HCOOH/NiAl(110), clean surface, coverage 1.08 × 10¹⁴ cm⁻², molecular state by r2SCAN+rVV10 -> shortest adsorbate–surface C–Ni distance 1.96 angstrom, shortest adsorbate–surface O–Al distance 1.80 angstrom, largest C-O bond length change upon adsorption 0.227 angstrom, largest C-H bond length change upon adsorption -0.006 angstrom, largest O-H bond length change upon adsorption 0.002 angstrom
indium-doped wurtzite GaN (33.3% of cation sites), cell and ions relaxed to zero stress, single Ga32In16N48 SQS cell by HSE (remark: not checked against measurements) -> lattice parameter a 3.301 angstrom, c-axis length 5.350 angstrom
low-density non-crystalline InGaZnO4 (mass density 4.75 g/cm³), Ga atom (bonded to 4 O; 3.95 Å from the defect) at an O vacancy holding one H (charge -1; as H on metal; the missing O was bonded to 3 In; nearest metals In at 2.0 Å, In at 2.2 Å, In at 2.3 Å, Ga at 3.2 Å and Zn at 3.6 Å) by LAK on r2SCAN geometries (remark: such values missed their lab check; a learned potential made the glass; it may ionize in a larger cell; metals trap two of the electrons, and in HSE06 such forms are almost never as stable as charge +1) -> nuclear quadrupole coupling constant C_Q of ⁷¹Ga -7.9 MHz
O at the asymmetric 52.2° grain boundary (3 -4 0)/(2 -11 10) (Σ75) in fcc Ir, lowest arrangement found, 3.61 solute atoms per nm² by r²SCAN (remark: not checked against measurements; the solute changed the boundary's structure) -> mean solute segregation energy relative to the most stable bulk Ir site (negative for binding) -2.32 eV